First-principles data

| Compound | Symmetry | System | Functional | Remark | Result |
|---|---|---|---|---|---|
| amorphous In-Zn-O (In:Zn = 1:5) containing one interstitial O₂ molecule | - | void-edge site that at charge 0 holds end-on triplet O₂, distal O not bonded to a metal, proximal O 2.34 Å from Zn, E_F at the conduction band bottom, measured against gas-phase O₂ | HSE06 (relaxed in HSE06) | a learned potential made the glass; not checked against measurements, and a related check on crystals missed; without dispersion; one site in one model; includes a lasting rearrangement of the glass | formation energy at charge 0 1.38 eV; formation energy at charge -1 0.25 eV; formation energy at charge -2 0.67 eV |
| B1/fcc heterointerface with TiN(001) ∥ Al(111) | - | listed bottom to top, 10:12 surface-cell match, strain ≤ 3%, close-packed rows parallel | LAK + Landauer transport | the same calculation in r2SCAN missed its lab check on sharp joins of pure metals; an idealized interface | resistance-area product 1.08 fΩ m²; mean electron reflection probability 1 − ⟨T⟩, incident from the bottom TiN lead 53.6 %; 1 − T̄ for electrons incident from the upper Al (T̄ = mean transmission probability) 60.1 %; specific Landauer conductance (per unit area) 0.5267 ×10¹⁵ S/m² |
| CH3C(O)CHC(O)CH3(a) + O(a) → CH₃C(O)CC(CH₃)O(a) + OH(a) on the Ir(111) slab | - | acac: acetylacetonate | optB88-vdW//rev-vdW-DF2 | not checked against measurements | reaction energy for separately adsorbed reactants and products -0.11 eV |
| vacuum-separated Hf₀.₅Zr₀.₅O₂ (101) slab containing 6 cation planes and constructed from the tetragonal structure (space group P42/nmc) | - | indexed on a 3.6 × 3.6 × 5.2 Å cell, Hf and Zr in alternate planes, bare, doped with 1 Ti for Hf per 45 Å² cell, dopants in the second cation layer | PBEsol on r2SCAN+rVV10 geometries | the same calculation in r2SCAN+rVV10 missed its lab check | Ti segregation energy relative to the film centre (negative if favourable) -0.088 eV per Ti |
| amorphous HfO2 on amorphous SiO2 | - | Hf atom (bonded to 8 O at 2.07 to 2.54 Å; 1.5 Å into the amorphous HfO2 from the interface) in a stack | PBEsol ΔSCF on HSE06 geometries | atoms' shifts narrowly missed their lab check; one small model of the interface; the frozen core made Hf's shifts 21% too large in test molecules | Hf 4f BE shift (reference: mean peak position inside the amorphous HfO₂ film) 0.49 eV; initial-state component of the hafnium 4f chemical shift from the mean peak position inside the amorphous HfO₂ 0.49 eV; Hf 4f binding-energy shift due to final-state effects (reference: average line inside the amorphous HfO₂ film) 0.00 eV |
| the aqueous cleavage of the Ga-N bond of [Ga(OH)3-NH2]⁻ (a cluster model of GaN in an alkali) by acid hydrolysis with H3O⁺ | - | 3 further explicit waters, etchant at 1 mol/L, hydrolysis | PBE0-D3(BJ)/SMD//B3LYP-D4 | this method missed its lab check; includes the metal's uptake of water; the metal may hold too few waters | reactant-complex free energy at 25 °C, referenced to the free reactants -101.9 kJ mol⁻¹; free energy barrier to Ga–N bond breaking measured from the isolated reactants at 25 °C -60.1 kJ mol⁻¹; product-complex free energy at 25 °C, referenced to the free reactants -98.3 kJ mol⁻¹ |
| a-SiO₂ with a surface OH coverage of 4.1 per nm² | - | reaction OH* + Si(nBu)(OH)3 → C4H11O3Si* + H2O (Si(nBu)(OH)3 = butyltrihydroxysilane), in-plane cell area 1.45 nm² | r2SCAN+rVV10 | one patch of a glass that a learned potential made; the reference surface relaxed to a lower form; the slab has a lower form | d_TS(Si–O) of the bond formed in the reaction 1.79 Å; H-O distance at the transition state (a bond that the reaction forms, shorter of two) 1.17 Å; H-O distance at the transition state (a bond that the reaction forms, longer of two) 1.38 Å; shorter of the two scissile oxygen–hydrogen bond distances at the transition state 1.10 Å; oxygen–hydrogen distance in the transition state for the longer of the two such bonds broken in the reaction 1.22 Å; d_TS(Si–O) of the bond cleaved in the reaction 1.78 Å |
| an isolated pair of neutral Sr and Rh atoms | - | lowest electronic state found, relative to the separate atoms | scalar-relativistic Hartree-Fock | not checked against measurements | pair potential V(r) at r = 2.2 Å 1.512 eV |
| indium zinc oxide (amorphous, 1 In per 1 Zn) | - | O atom (neighbours In at 2.12 Å (which has 5 O), In at 2.24 Å (6 O), In at 2.26 Å (5 O), In at 2.30 Å (6 O); 6.18 Å from the defect) at an O vacancy holding one H (charge 0; as H on metal; the missing O was bonded to 2 In and 2 Zn; nearest metals In at 2.0 Å, Zn at 2.1 Å, In at 2.2 Å, Zn at 2.3 Å and Zn at 3.0 Å) | DFT (r2SCAN) | a learned potential made the glass; it may ionize in a larger cell; this form is never the stable one in HSE06 | atomic s spin population ρ_s in the PAW sphere 0.006 electrons; p contribution to the atom's net spin in its projector augmented-wave (PAW) sphere 0.059 electrons |
| bare Ru(0001) slab | - | reaction Ta(NtBu)(NMe2)3 → C10H26N4Ta* + H* (by C-H scission; Ta(NtBu)(NMe2)3 = (tert-butylimido)tris(dimethylamido)tantalum), A = 1.01 nm², P = 10 Pa | transition-state theory on r2SCAN+rVV10 | this method missed its lab check on sticking probabilities; crowded by its periodic images; with estimated vibrations | log10 of the net rate per site in s⁻¹ at 150 °C, for this reaction in the absence of competing ones 4.1; log10 of the net rate per site in s⁻¹ at 250 °C, for this reaction in the absence of competing ones 4.1; log10 of the net rate per site in s⁻¹ at 350 °C, for this reaction in the absence of competing ones 4.0; log10 of the net rate per site in s⁻¹ at 450 °C, for this reaction in the absence of competing ones 4.0 |
| wurtzite AlN | #186 | defect pair of an aluminum vacancy and sulfur replacing nitrogen, q = -2 | DFT (r2SCAN) | such values missed their lab check, which had only other elements | average change in aluminum 2p binding energy from its perfect-crystal value for 2 atoms 3.7 Å from the defect center (initial-state approximation) -1.38 eV |
| WO₃ | #14 | lead replacing tungsten | DD-RSH-CAM | this charge state isn't settled | d_min(Pb–O), q = +2 1.98 Å; off-centre displacement of the Pb atom at charge +2 0.42 Å; d_min(Pb–O), q = -1 2.04 Å; off-centre displacement of the Pb atom at charge -1 0.21 Å; d_min(Pb–O), q = -2 2.03 Å; off-centre displacement of the Pb atom at charge -2 0.08 Å |
| zinc-blende InAs | - | copper replacing indium | hybrid DFT (HSE06) | this charge state isn't settled | d_min(Cu–As), q = -1 2.40 Å; off-centre displacement of the Cu atom at charge -1 0.04 Å |
| gaseous WClBr | - | name: bromochlorotungsten | ωB97X-D3(BJ) | a ground state's spin is unsure | zero-point vibrational energy (ZPVE) 0.045 eV |
| TiN(111) capped by 1 ML O in the next-layer N positions, with one in three O bearing H | - | reaction O-H* + Mo(MeCp)(CO)2(NO) → O-Mo(CO)2(NO)* + MeCpH (Mo(MeCp)(CO)2(NO) = dicarbonyl(methylcyclopentadienyl)(nitrosyl)molybdenum), in-plane cell area 0.93 nm² | r2SCAN+rVV10 | - | r(Mo–O) for the bond formed, product structure 2.27 Å |
| NiAl | #221 | carbon diffusing interstitially | r2SCAN+rVV10 on rescaled r2SCAN geometries | not checked against measurements | E_m (3D diffusion, without ZPE) 0.40 eV; E_m for 3D diffusion (incl. r2SCAN ZPE) 0.37 eV |
| Si₂H₆/a-Al₂O₃ (7.2 F nm⁻²) | - | not dissociated, surface concentration 0.90E14 cm-2 | r2SCAN+rVV10 | one small patch, and a learned potential made the glass; the surface is metastable, as it has a lower form; some Bader basins are ill defined | net charge of the adsorbed species by Bader partitioning 0.05 e |
| bare Cu(111) slab | - | reaction [C6H4N3]* + Ru(tmm)(CO)3 → [C6H4N3]Ru(tmm)(CO)2* + CO (Ru(tmm)(CO)3 = tricarbonyl(trimethylenemethane)ruthenium) at a full inhibitor layer of benzotriazole (bound by benzotriazole → C6H4N3* + ½ H2; 4.7 per nm²), A = 1.48 nm², P = 10 Pa | transition-state theory on rev-vdW-DF2//r2SCAN+rVV10 | not checked against measurements; from a constrained structure, not a true saddle; the final products' energy is unknown; with estimated vibrations | log10 of the net rate per site in s⁻¹ at 150 °C, for this reaction in the absence of competing ones -47.5; log10 of the net rate per site in s⁻¹ at 250 °C, for this reaction in the absence of competing ones -38.6; log10 of the net rate per site in s⁻¹ at 350 °C, for this reaction in the absence of competing ones -32.5 |
| CH3CH2CH adsorbed on Mo(321) | - | - | rev-vdW-DF2 | - | net charge of the adsorbed species by Bader analysis -0.77 e; work-function difference between the surface with and without the adsorbate, one adsorbate per 1.11 nm² -0.34 eV; ω_max of the adsorbate (harmonic) 3006 cm^-1 |
| bilayer-stepped 4H-SiC(0001̄), otherwise H-saturated | - | reaction SiH2(g) → SiH2* (addition to dangling bonds; one Si atom bonds to the bare site) at a bare Si atom at a step's edge, H adsorbed on a neighbouring Si atom, 2.62 nm² slab cell | RPBE//r2SCAN+rVV10 | not checked against measurements; a structure isn't fully relaxed | reaction energy from separated reactants to product -2.04 eV |
| monoclinic HfO₂ | #14 | silicon replacing hafnium, total magnetic moment 1 μB for q = -1 and 0 μB for q = -2 | DD-r2SCAN | such barriers missed their lab check, and real ones can be far lower | classical electron capture barrier at charge -1 from the configuration coordinate diagram 0.01 eV; electron capture barrier from Marcus theory (initial charge state -1) 0.02 eV |
| CoSi | P213 | free-standing 0.78 nm diameter [100] nanowire, 20 atoms per repeat, as Co10Si10, 300 K, current along the wire, by projection on atomic spheres | DFT (r2SCAN) | magnetic here, unlike the bulk, perhaps spuriously; functionals differ widely on its moments | ballistic conductance fraction at undercoordinated sites 89.0 % |
| polar orthorhombic (Pca21) ZrO2 with Ca on 3.12% of the cation sites and compensating vacancies on 1.56% of the O sites | - | (001) film at -3% biaxial strain, one quasi-random Zr31CaO63 cell, uniform polarization reversal with the polar and spacer layers swapping roles | r2SCAN+rVV10 | not checked against measurements | energy barrier for polarization reversal 49.7 meV per formula unit; ΔE between final and initial polarization states, E_final − E_initial, with dopants kept on their original sites 26.7 meV per formula unit; P_s = ΔP/2 along the c axis 58.1 μC cm⁻² |
| gas-phase dissociation GeEt2Cl2 → GeEtCl2 + C2H5 | - | - | ωB97M-V//ωB97X-D3(BJ) | not checked against measurements | 0 K bond dissociation energy 3.20 eV |
| amorphous InGaZnO4 | - | O atom (bonded to 1 In, 2 Ga and 1 Zn; to 1 In and 2 Ga without the defect; 2.91 Å from the defect) at interstitial H (charge -1; as H on metal; nearest metals Zn at 1.7 Å, In at 1.9 Å, Zn at 2.7 Å, In at 2.9 Å and Ga at 3.3 Å) | LAK on r2SCAN geometries | such values missed their lab check; a learned potential made the glass; usually not the lowest form at this charge; includes a lasting rearrangement of the glass | oxygen-17 quadrupolar coupling C_Q 3.87 MHz |
| Ag₂ScAl | #225 | - | PBEsol + Boltzmann transport | the same calculation in r2SCAN missed its lab check | phonon-limited electrical resistivity at 295 K 17.8 uOhm cm; phonon-limited electrical resistivity at 373 K 22.7 uOhm cm; phonon-limited electrical resistivity at 673 K 41.3 uOhm cm |
| CH₂CHCH₂* dissociation to CH₂CHCH* + H* on Si-terminated RhSi(011), a MnP-type structure indexed with b < a < c | - | - | harmonic transition-state theory on r2SCAN+rVV10//rev-vdW-DF2 | the same calculation in rev-vdW-DF2 missed its lab check on barriers | lg(k_fwd/s⁻¹) at 200 °C 3.1; lg(k_fwd/s⁻¹) at 300 °C 4.8; lg(k_fwd/s⁻¹) at 400 °C 5.9; log10 of the reverse rate constant in s⁻¹ at 300 °C, per site at unit coverages 5.0 |
| gaseous CF3CF=CH2 | - | name: 2,3,3,3-tetrafluoropropene | PBE0-D3(BJ)//ωB97X-D3(BJ) | not checked against measurements; the ion is at best metastable | vertical detachment energy of the anion 0.67 eV |
| amorphous MoO₃ with an OH density of 4.1 nm⁻², as a model of native Mo oxide | - | reaction SiMe2(NMe2)2 → SiMe2(NMe2)* + NMe2* (SiMe2(NMe2)2 = bis(dimethylamino)dimethylsilane), in-plane cell area 1.46 nm² | r2SCAN+rVV10 | a structure isn't fully relaxed; one patch of a glass that a learned potential made | partial charge of the reacting O atom at the transition state from Bader analysis -1.12 e; partial charge of the reacting Mo atom at the transition state from Bader analysis 2.75 e; partial charge of the reacting Si atom at the transition state from Bader analysis 3.03 e; partial charge of the reacting N atom at the transition state from Bader analysis -1.27 e |
| CH₃CH₂CH₂CH₂(ads) on the mixed Ni–Si termination of NiSi(010) (unit cell edges b < a < c) | - | - | optB88-vdW//rev-vdW-DF2 | the same calculation in rev-vdW-DF2 missed its lab check | energy of formation from CH₄(g) and H₂(g) 1.39 eV |
| intermediate in the aqueous cleavage of the Si-Cl bond of SiCl2(OH)-Cl by HF2⁻ | - | 3 further explicit waters, etchant at 1 mol/L, associative path; at this point: adduct | ωB97M-V/SMD//B3LYP-D4 | - | Wiberg bond order (WBO) of the silicon–chlorine bond to the leaving group 0.54; IAO charge on the central Si atom 1.53 e; intrinsic atomic orbital (IAO) charge of the departing chlorine -0.54 e; Si–F Wiberg index for the newly created bond 0.59 |
| isolated H⁰–P⁰ atom pair | - | lowest electronic state found, relative to the separated-atom limit | scalar-relativistic PBE0 | not checked against measurements | pair potential V(r) at r = 0.6 Å 34.99 eV; pair potential V(r) at r = 0.7 Å 19.62 eV; pair potential V(r) at r = 0.8 Å 10.12 eV; pair potential V(r) at r = 0.9 Å 4.297 eV; pair potential V(r) at r = 1 Å 0.775 eV; pair potential V(r) at r = 1.1 Å -1.295 eV |